First-principles data

r2SCAN+rVV10 predicts that Pt(111) deposited on Pd₂Si(101̄1) (Fe2P type) has a film–substrate separation of 1.83 Å.

r2SCAN+rVV10 predicts that Rh(111) on Y2Si2O7(110) (thortveitite structure) has a film–substrate separation of 2.16 Å.